[r2SCAN+rVV10] amorphous-phase SrTiO3, reaction Ti-O + H2 → Ti-H + H-O of one molecule with one Ti-O bond, at one 1.84 Å bond picked for a low product, with the attacked Ti bonded to 5 O, and the leaving O to 1 Ti and 4 Sr at angles of 89°, 95°, 105° and 159° to the bond (remark: barely checked against measurements; a learned potential made the glass; other bonds change too; probably about 0.2 eV too low, to judge by coupled cluster on molecules; the search is unsure in glasses with a metal; reducing the cations instead may be far more favourable; the attacked bond doesn't fully break): barrier height ΔE‡ relative to the infinitely separated molecule and glass = 1.19 eV
[LDA] perovskite (BaTiO3)_8 cell with Nd occupying 2 of the Ba positions and 1 more left vacant, lowest-energy configuration located, stress-free, space-group symmetry P4mm, a_pc ≤ b_pc ≤ c_pc, clamped single domain at 0 K (remark: the same calculation in r2SCAN+rVV10 missed its lab check; a very soft mode makes the permittivity uncertain along one axis; the cell is polar, so this may be a frozen ferroelectric's response): mean static dielectric constant ε_0 = 370, total (electronic + ionic) dielectric constant along a = 520, static relative permittivity along the b axis = 520, static permittivity ε_c = 73.9
[rev-vdW-DF2] gaseous Au3(C5HF6N2)3 (C5HF6N2 has SMILES FC(F)(F)c1cc(C(F)(F)F)[n-]n1), from the crystalline phase in P-1 with Z_prim = 2: dipole moment μ = 0.06 D, average length of the Au–N bonds = 2.002 angstrom
[r2SCAN on r2SCAN+rVV10 geometries] Si(100)-(2×1), with one F on each dimer atom, intact adsorbed AlMe2Cl, coverage 0.85 per nm² (remark: at best metastable, as a reacted form is lower): ΔVL on adsorption with respect to the adsorbate-free substrate = -0.31 eV
[r2SCAN on HSE06 geometries] m-zirconium(IV) oxide, Cl(O)-V(O) complex, charge 0, spin 1/2, on the O site with 3 Zr at a mean 2.09 Å and the O site with 3 Zr at a mean 2.09 Å, about C1 symmetry, nucleus: O with 4 Zr at 2.14 to 2.27 Å, 3.78 Å from the atom with the most spin: ¹⁷O C_Q = -0.47 MHz, spin density integrated over the atom's Voronoi cell = 0.030 electrons
[HSE06] α-quartz silicon(IV) oxide, Ge(Si)-Sn(Si) complex, charge state -1, total spin 1/2, approximate point group C1 (remark: a lower, rearranged state exists): integrated spin density summed over all Ge sites = 0.01 electrons, integrated spin density summed over all O sites = 0.56 electrons, integrated spin density summed over all Si sites = 0.01 electrons, integrated spin density summed over all Sn sites = 0.41 electrons
[optB88-vdW//rev-vdW-DF2] loss of one H atom from adsorbed HCOOH to the Rh(211) surface, leaving HCOO* and H*, at a CH2CHCH2 precoverage of 2.8 per nm², surface cell area 1.07 nm² (remark: the same calculation in rev-vdW-DF2 missed its lab check on clean surfaces' barriers): activation barrier relative to the adsorbed reactant = 0.26 eV, reverse reaction barrier with respect to separately adsorbed products = 1.04 eV, ΔΔE_TS (covered − clean, each vs. gas phase) = 0.25 eV
[r2SCAN molecular dynamics] initially bare α-Al2O3(0001), then modified (O replaced by 2 Cl: 5.1 per nm²), recoil ejection of AlCl2 from the surface, kick along the outward normal to the group AlCl2 as a whole, which has 2 Al-Cl bonds to the surface and whose Al lies 1.59 Å below the highest atom, 1.37 nm² cell at 0 K (remark: not checked against measurements; may be off, as the trajectory didn't conserve energy well; the threshold for a recoil of one of its atoms alone could be quite different): threshold energy for recoil ejection of Al in the form of AlCl3 = 4.14 eV
[r2SCAN] Cl substituting for Al at the coincidence interface of NiAl(110) with N-terminated wurtzite AlN(000-1), substituting on the most open Al site, one solute atom per 0.93 nm², matched at 8:11 surface cells, rotated by 12.4°, AlN strained by 3.7% and -2.7% (remark: not checked against measurements; an idealized interface, with no sites tried inside the AlN): energy of the segregated solute minus that of the solute on a substitutional site in bulk NiAl = -2.39 eV
[HSE06] a Si dangling bond (backed by three Si) with added OH near the interface of Si2N2O on Si(001), 1.0 Å into the Si from interface 2 (remark: one site in one model; its depth differs with its charge): total spin moment in charge state 0 = 0.00 Bohr magnetons
[HSE06-D3(BJ) on r2SCAN+rVV10 geometries] a bilayer of GaSe-type Ga2SSe (S-Ga-Ga-Se from the bottom) on H-MoTe2 in AbA CaaC stacking, sites lettered from the bottom, anions in capitals, strained to a common lattice (remark: not checked against measurements): electrostatic potential of the top vacuum region relative to the bottom one = 269.8 mV
[HSE06 ΔSCF on r2SCAN geometries] amorphous GaZnO_x (Ga/Zn = 2/1), O atom (neighbours Ga at 1.85 Å (which has 4 O), Zn at 1.87 Å (4 O), Zn at 1.95 Å (4 O); 3.83 Å from the defect) at an O vacancy with one H 4.1 Å away (charge -1; as H on metal; the missing O was bonded to 2 Ga and 1 Zn; the metals nearest to the vacant site are Zn at 1.3 Å, Ga at 1.4 Å, Ga at 2.5 Å, Ga at 3.3 Å and Ga at 3.7 Å) (remark: not checked against measurements; a learned potential made the glass; metals trap two of the electrons; includes a lasting rearrangement of the glass; without the cell's charged background, about 0.2 eV higher per unit of positive charge): ΔBE(O 1s) relative to the O mean in the defect-free film = -0.93 eV
[PBE0-D3(BJ)//ωB97X-D3(BJ)] gas-phase oxidative addition IrCp + CH4 → IrH(CH3)Cp (remark: the same calculation in ωB97M-V missed its lab check on activation energies; DFT didn't confirm the whole path; strong spin-orbit coupling is left out): TS enthalpy at 298 K relative to separated reactants (singlet pathway, step 2 of 2) = -45.7 kJ mol⁻¹
[LAK on r2SCAN geometries] amorphous InGaO_x (In/Ga = 1/2), O atom (bonded to 3 Ga at 1.83 to 1.91 Å), non-defective cell, melt-quench realization 5 (remark: such values missed their lab check; a learned potential made the glass): ¹⁷O NMR quadrupolar coupling parameter C_Q = 4.47 MHz
[rev-vdW-DF2] loss of one H atom from adsorbed HCOOH to the Ir(111) surface, leaving HCOO* and H*, at a CH2CHCH2 precoverage of 2.9 per nm², surface cell area 1.03 nm² (remark: this method missed its lab check on clean surfaces' barriers): activation barrier relative to the adsorbed reactant = 0.13 eV, reverse reaction barrier with respect to separately adsorbed products = 0.89 eV, ΔΔE_TS (covered − clean, each vs. gas phase) = -0.16 eV
[r2SCAN] amorphous phase of InGaZnO4 (270 K/ps quench), O atom (bonded to 2 In, 1 Ga and 1 Zn; 3.07 Å from the defect) at an O vacancy (charge +2; the missing O was bonded to 1 In and 2 Ga; nearest metals Ga at 2.0 Å, In at 2.1 Å, In at 2.8 Å, Ga at 3.0 Å and Ga at 3.1 Å) (remark: not checked against measurements; a learned potential made the glass; without the cell's charged background, about 0.2 eV higher per unit of positive charge; with the core hole its sign may differ): O 1s binding energy shift in the initial-state approximation, relative to the O mean in the pristine film = 0.46 eV, O 1s BE shift (initial state only, same atom, defective minus pristine) = 0.03 eV
[r2SCAN] titanium digermanide (TiGe2) (Fddd), brittle cleavage parallel to the (001) crystallographic plane, C54 crystal, b axis shortest and c longest, split between planes spaced 2.19 Å, leaving titanium and germanium outermost on each half: rigid decohesion energy at an opening of 0.15 Å = 0.128 J/m², rigid decohesion energy at an opening of 0.3 Å = 0.437 J/m², rigid decohesion energy at an opening of 0.45 Å = 0.836 J/m², rigid decohesion energy at an opening of 0.6 Å = 1.260 J/m², rigid decohesion energy at an opening of 0.8 Å = 1.792 J/m², rigid decohesion energy at an opening of 1.05 Å = 2.315 J/m²
[r2SCAN+rVV10//rev-vdW-DF2] the reaction Mo(PhEt)2(g) → Mo(s) + 2 PhEt(g), PhEt: ethylbenzene (remark: this method missed its lab check, putting depositions too far uphill): electronic reaction energy ΔE_r = -1.34 eV, thermodynamic driving force as ΔG of reaction at 200 °C, each gas at 1 bar = -2.31 eV, thermodynamic driving force as ΔG of reaction at 300 °C, each gas at 1 bar = -2.51 eV, thermodynamic driving force as ΔG of reaction at 400 °C, each gas at 1 bar = -2.71 eV
[r2SCAN+rVV10 on rescaled rev-vdW-DF2 geometries] single Mo-for-Ti substitution 4.2 Å deep in the Si-terminated C49-TiSi2(021) slab, a<c<b cell choice (remark: the same calculation in rev-vdW-DF2 missed its lab check on pure metals; the real surface would probably be partly covered by its own adatoms): substitution energy of Mo for Ti relative to bulk Mo and bulk Ti = 0.98 eV, segregation energy ΔE_seg referenced to a like site 4.5 Å beneath the surface (negative values favour this site) = -0.09 eV
[r2SCAN] amorphous phase of In-Ga-Zn-O with 2:1:3 cation stoichiometry, O atom (bonded to 2 In and 1 Zn; 2.67 Å from the defect) at an O vacancy holding one H (charge +1; as H on metal; the missing O was bonded to 3 In; nearest metals In at 2.1 Å, In at 2.2 Å, In at 2.6 Å, Ga at 2.7 Å and Ga at 3.2 Å) (remark: such values missed their lab check; a learned potential made the glass): ¹⁷O NMR quadrupolar coupling parameter C_Q = 5.16 MHz, asymmetry parameter of the nuclear quadrupole interaction = 0.41
[RPBE//r2SCAN+rVV10] clean InAs(001)-β2(2×4), reaction InCl(g) → InCl* (adsorption of a growth species), 2.96 nm² cell (remark: not checked against measurements): E_ad (< 0 for a bound adsorbate) = -0.53 eV
[HSE06] ordered AlSb0.5As0.5 (P-4m2), Cl(i), ordered compound, μ_i set to the pure elements (remark: a lower state may be missing; not checked against measurements): energy of defect formation with the Fermi level at the gap centre = 0.71 eV, favoured charge state with the Fermi energy at the middle of the band gap = -1 e, formation energy E_f of the defect with charge +1 for a Fermi level at the top of the valence band = 0.31 eV, formation energy E_f of the defect with charge -1 for a Fermi level at the top of the valence band = 1.39 eV
[r2SCAN on HSE06 geometries] baddeleyite-type hafnium(IV) oxide, W(Hf)-V(O) complex, charge -2, spin 1, on the O site with 3 Hf at a mean 2.08 Å, about C1 symmetry, nucleus: O with 3 Hf at 2.08 to 2.22 Å and 1 W at 2.18 Å, 2.18 Å from the atom with the most spin (remark: the ground state is unsure; in a test radical the isotropic part was over 25% off the all-electron value): isotropic ¹⁷O hyperfine constant A_iso = -2.92 MHz, A_dip(¹⁷O) (A∥ = A_iso + 2A_dip) = -3.04 MHz
[rev-vdW-DF2] loss of one H atom from adsorbed HCOOH to the Ru(10-15) surface, leaving HCOO* and H*, at a CO precoverage of 8.9 per nm², surface cell area 1.35 nm² (remark: this method missed its lab check on clean surfaces' barriers; the search may have missed a lower arrangement of the layer): reverse reaction barrier with respect to separately adsorbed products = 1.01 eV, ΔΔE_TS (covered − clean, each vs. gas phase) = 0.45 eV